Calculated properties

We ran HSE06 on a carbon-on-oxygen substitution in MgO [Fm-3m] (net magnetization 1 μB (q = +3), 2 μB (q = +2), metastable geometry for q = +2) (remark: it has rearranged away from the named sites; one charge is never the lowest (negative U); a lower electronic state was found; such barriers missed their lab check, and real ones can be far lower) and found that its Marcus activation energy for electron capture by the defect in charge state +3 is 0.16 eV, its classical thermal barrier for hole capture from the 1D configuration-coordinate model, starting charge state +2 is 1.32 eV and its Eb (Marcus), hole capture, q = +2 is 0.99 eV.

We ran r2SCAN on Sn on Ga's site next to interstitial H in wurtzite GaN [P63mc] (net spin 1 μB at charge +1 and 0 μB at charge 0, in a metastable form at charge 0) (remark: one charge is never the lowest (negative U); such barriers missed their lab check, and real ones can be far lower) and found that its Marcus activation energy for electron capture by the defect in charge state +1 is 0.00 eV, its classical thermal barrier for hole capture from the 1D configuration-coordinate model, starting charge state 0 is 0.30 eV and its Eb (Marcus), hole capture, q = 0 is 0.23 eV.